Compound & Symmetry & System & Functional & Remark & Result \\
\hline
MgBi2HfO6 & R3 & - & SevenNet-0 (machine-learned potential) & without LO-TO splitting & maximum zone-center phonon frequency (no LO-TO splitting) 657 cm-1 \\
Mg$_3$WN$_3$ & Cmcm, no. 63 & - & PET-MAD-S 1.6 (machine-learned potential) & - & B$_0$ 117 GPa \\
Ag$_2$AlF$_5$ & Immm, no. 71 & - & HSE06 & - & calculated minimum direct band gap 3.591 eV \\
Ca$_3$Lu$_4$O$_9$ & R32, no. 155 & - & r2SCAN & - & effective mass of electrons 0.43 m_0 \\
WCoCuAl & P4mm, no. 99 & - & PBEsol+DMFT & doubtful: differences from other cells or methods may come from unequal k-meshes, smearings or other settings & quasiparticle mass enhancement factor m*/m$_b$ 1.308 \\
Cd$_2$Ge$_2$P$_3$As & C2, no. 5 & - & LDA & - & harmonic mean of the directional hole effective masses 0.074 m_0 \\
InGaO$_3$ & Cmc2$_1$, no. 36 & +0.75% uniaxial strain along [100] & rVV10 & - & energy relative to the unstrained structure 0.381 meV/atom; uniaxial stress (+ tensile, − compressive) 1.246 GPa \\
Mg2Mn2S3Te & Pm & - & PBEsol+SOC & - & magnetization M 0.00 μB per atom \\
TiNbRu$_3$Ag & Amm2, no. 38 & - & HSE06 & - & mean atomic volume 14.9 A^3/atom \\
Zr3TiO & Pm-3m & - & r2SCAN+D3(BJ) & - & mean atomic volume 17.7 A^3/atom \\
Pt$_4$AgTi$_3$Cu$_2$ & Pmmm, no. 47 & - & MACE-MPA-0 (machine-learned potential) & - & ΔE$_f$ -0.56 eV/atom \\
MgCdZnO$_3$ & P3m1, no. 156 & - & PBEsol & - & mean atomic volume 13.2 A^3/atom \\